r2SCAN+rVV10 predicts that the reaction Mg-O-H* + AlMe3 → Mg-O-AlMe2* + CH4 (next cycle's ligand exchange; following O-H* + MgCp2 → O-Mg(C5H5)* + CpH and then O-Mg(C5H5)* + H2O → O-Mg(OH)* + CpH; the grafted Mg is bonded to two O and one OH of the surface) on α-cristobalite SiO₂(101) surface with 4.9 single silanol groups/nm² (1.63 nm² cell) (remark: the reference surface relaxed to a lower form; the starting fragment isn't quite the equation's; the surface rearranged as it relaxed) has an E_HOMO − E_vac of the slab before the reaction step of -7.03 eV, a slab LUMO energy relative to vacuum before the reaction step of -1.30 eV and a transition-state shift in the cell's outward dipole with respect to the surface before the reaction step of -0.22 e Å.